Formula  Case  Theory  Remark  Harmonic wavenumber (intensity-weighted mean) [cm-1]  Harmonic wavenumber with D in place of H [cm-1]
hydroxylated (101) face of α-cristobalite SiO$_2$ with 4.9 OH nm⁻² present as single silanols  band of the antisymmetric deformation of CH3 bonded to Ga (4 modes per cell) at the reacting site after the step Hf-O-H* + GaMe3 → Hf-O-GaMe2* + CH4 (earlier: HfCl4 binds at O-H and loses Cl as HCl, then H2O replaces the grafted group's Cl with OH, releasing HCl (three times)), 1.6 nm² cell  r2SCAN+rVV10  such values missed their lab check in r2SCAN+rVV10; the product may have lower forms  1446  1045